{"compound": "amorphous SiCN:H dielectric whose H atomic fraction is 39% (represented by Si36N22C28H54)", "system": "reaction Si-N + H2S → Si-SH + H-N of one molecule with one Si-N bond, single typical site: bond length 1.73 Å, Si under attack with 2 N and 2 C neighbors, departing N with 1 H and 2 Si neighbors at 121° and 123° to the bond", "method": "r2SCAN on r2SCAN+rVV10 geometries", "remark": "the same calculation in r2SCAN+rVV10 missed its lab check on reaction energies; the glass is a bond-switching model; the attacked bond doesn't fully break", "reaction energy relative to the gas-phase molecule and the pristine glass (negative = exothermic) [eV]": 1.17}
{"compound": "surface reaction RuOF4_ads → RuOF3_ads + F_ads on single-crystal Ru(0001)", "method": "optB88-vdW//rev-vdW-DF2", "remark": "this method puts whole depositions too far uphill", "energy change of the surface reaction, each species adsorbed on its own [eV]": -0.43}